According to harmonic transition-state theory on optB88-vdW//rev-vdW-DF2, dissociation of adsorbed CH$_3$CC into CH$_2$CC* and H* on Al-terminated RuAl(100) (remark: the same calculation in rev-vdW-DF2 missed its lab check on barriers) has a log10 of the forward rate constant in s⁻¹ (200 °C) of -2.9, a log10 of the forward rate constant in s⁻¹ (300 °C) of -0.3, a log10 of the forward rate constant in s⁻¹ (400 °C) of 1.5 and a log10 of the backward rate constant in s⁻¹ (300 °C, per site at unit coverages) of 1.0.
At the optB88-vdW//r2SCAN+rVV10 level, the reaction MoO2Cl2 → MoO2Cl* + Cl* at a full inhibitor layer of butylphosphonic acid (bound by BuPO3H2 → PC4H10O3* + ½ H2; 5.6 per nm²) on clean TiN(100) (1.78 nm² cell) (remark: not checked against measurements; from a constrained structure, not a true saddle; its electronic state is in doubt) shows a transition-state energy (relative to the separated reactants) of 5.83 eV, an activation barrier (from the adsorbed state) of 6.40 eV and a shift of the transition-state energy by the inhibitor (inhibited less uninhibited surface, each at its best site) of 9.31 eV.
At the optB88-vdW//rev-vdW-DF2 level, the reaction SiCl3CH3* → CH3* + SiCl3* on Si-terminated NbSi2(10-12) (remark: the same calculation in rev-vdW-DF2 missed its lab check; a lower path, on which other bonds change too, may exist; only an estimate, as no saddle converged) shows an activation barrier from the adsorbed reactant of 1.56 eV and an energy of the transition state relative to the gas-phase reactant of 1.02 eV.
According to ωB97M-V//PBE0-D3(BJ), gaseous BiBr2 has a ground-state spin multiplicity of 2.
According to ωB97M-V//r2SCAN+rVV10, the reaction Ga* + 3 F* + 3 HCl(g) → Ga vacancy + GaCl3(g) + 3 HF(g) at a top Ga atom (originally bonded to 5 F) on non-crystalline GaF$_3$ (1.39 nm² cell) (remark: r2SCAN+rVV10 missed its lab check on which materials etch; one site of one small amorphous model) has an overall reaction energy per atom removed of 1.80 eV.
According to DFT (r2SCAN), tetragonal (P42/nmc) HfO2 with Al on 12.5% of the cation sites and compensating vacancies on 3.12% of the O sites (clamped to the polar phase's (111) plane at -2% biaxial strain, in its own lowest orientation, one quasi-random Hf28Al4O62 cell) (remark: not checked against measurements; the tetragonal cell is distorted, and is tetragonal only on average) has a shortest edge of the pseudocubic cell of 5.021 Å, a middle edge of the pseudocubic cell of 5.064 Å and a longest edge of the pseudocubic cell of 5.154 Å.
At the r2SCAN + a Boltzmann size-effect model level, LuNi$_4$B in P6/mmm ((10-11) top surface, current in that plane and perpendicular to [-12-10], single crystal with fully diffuse surfaces) (remark: not checked against measurements; its bulk resistivity comes from a calculation that missed its lab check) shows a square-wire resistivity at 295 K (5 nm wide) of 41.4 μΩ cm, a square-wire resistivity at 295 K (10 nm wide) of 27.8 μΩ cm and a square-wire resistivity at 295 K (20 nm wide) of 20.9 μΩ cm.
At the DD-r2SCAN level, an Au-for-Hf substitution ($\mathrm{Au_{Hf}}$) in m-hafnia (net spin 1 μB at charge 0 and 0 μB at charge -1) (remark: one charge is never the lowest (negative U); the host also self-traps holes; such values missed their lab check) shows a vertical emission energy if radiative (hole capture at charge -1) of 0.32 eV and a vertical photoionization energy (hole release from charge 0) of 3.12 eV.
According to harmonic transition-state theory on optB88-vdW//rev-vdW-DF2, decomposition of adsorbed SiH$_2$OH to adsorbed SiH$_2$ and adsorbed OH on the Mo(111) surface (remark: the same calculation in rev-vdW-DF2 missed its lab check on barriers) has a log10 of the forward rate constant in s⁻¹ (200 °C) of 7.8, a log10 of the forward rate constant in s⁻¹ (300 °C) of 8.8, a log10 of the forward rate constant in s⁻¹ (400 °C) of 9.5 and a log10 of the backward rate constant in s⁻¹ (300 °C, per site at unit coverages) of 6.9.
According to r2SCAN-D4//ωB97X-D3(BJ), cleavage of the SOI$_2$–O bond in gas-phase SO$_2$I$_2$ (remark: not checked against measurements) has a bond dissociation energy at 0 K of 4.07 eV.
At the r2SCAN on HSE06 geometries level, the Mg–Zn complex ($\mathrm{Mg_{Zn}}$–$\mathrm{Zn_{Ga}}$) in IGZO (InGaZnO$_4$) in P2/m (Ga and Zn ordered in rows, charge 0, spin 1/2, about C1 symmetry, nucleus: In with 6 O at 2.16 to 2.21 Å, 4.61 Å from the atom with the most spin) (remark: the isotropic part lacks core polarization) shows an isotropic ¹¹⁵In hyperfine coupling a of -12.6 MHz and an axial ¹¹⁵In hyperfine coupling b (A∥ = a + 2b) of 0.43 MHz.
According to rev-vdW-DF2, CH$_2$NH adsorbed on Al-terminated γ-TiAl(110) (remark: this method missed its lab check on binding energies) has a harmonic free energy of adsorption at 10 Pa (200 °C) of -0.31 eV, a harmonic free energy of adsorption at 10 Pa (300 °C) of -0.03 eV and a harmonic free energy of adsorption at 10 Pa (400 °C) of 0.24 eV.
At the ωB97M(2)//PBE0-D3(BJ) level, the gas-phase reaction Ga(NMe2) → GaH + MeN=CH2 (remark: not checked against measurements; the saddle lies below the separated products) shows an activation enthalpy at 298 K (one step) of 155.0 kJ/mol.
At the transition-state theory on HSE06-D3(BJ)//r2SCAN+rVV10 level, the reaction PhPO3H2 → PC6H6O3* + H* (PhPO3H2 = phenylphosphonic acid) on a-Al$_2$O$_3$ (7.2 OH/nm²) (1.11 nm² cell, gas at 10 Pa) (remark: r2SCAN+rVV10 missed its lab check on sticking probabilities; includes a surface proton's move; no saddle was found; one patch of a glass that a learned potential made; the product can fall back, so it assumes a further step that takes 1 s; the slab has a lower form) shows a log10 of the net rate per site in s⁻¹, ignoring competing reactions (150 °C) of 4.3, a log10 of the net rate per site in s⁻¹, ignoring competing reactions (250 °C) of 4.3, a log10 of the net rate per site in s⁻¹, ignoring competing reactions (350 °C) of 4.2 and a log10 of the net rate per site in s⁻¹, ignoring competing reactions (450 °C) of 2.7.
According to ωB97M-V//r2SCAN+rVV10, the reaction [C5H8O2]H* + RuO4 → [C5H8O2]ORuO2(OH)* at a full inhibitor layer of pivalic acid (bound by tBuCOOH + OH* → C5H9O2* + H2O; 0.7 per nm²) on methylated amorphous SiO2 (a model of SiOCH), with 2.8 Si-CH3 and 1.4 OH per nm² (1.45 nm² cell) (remark: not checked against measurements; its electronic state is in doubt; one patch of a glass that a learned potential made; the slab may have a lower form) has a transition-state energy (relative to the separated reactants) of 0.59 eV and an activation barrier (from the adsorbed state) of 1.19 eV.
According to DFT (r2SCAN), an O atom (bonded to 3 In and 1 Ga; 2.82 Å from the defect) at an O vacancy holding one H (charge +1; as H on metal; the missing O was bonded to 3 In and 1 Ga; nearest metals In at 2.0 Å, In at 2.2 Å, In at 2.3 Å, Ga at 2.9 Å and In at 3.7 Å) in a-In-Ga-O (cation ratio In:Ga = 3:1) (remark: not checked against measurements; a learned potential made the glass; without the cell's charged background, about 0.2 eV higher per unit of positive charge; with the core hole its sign may differ) has an initial-state O 1s binding-energy shift (relative to its element's mean in the defect-free film) of 0.81 eV and an initial-state O 1s binding-energy shift (relative to the same atom without the defect) of -0.03 eV.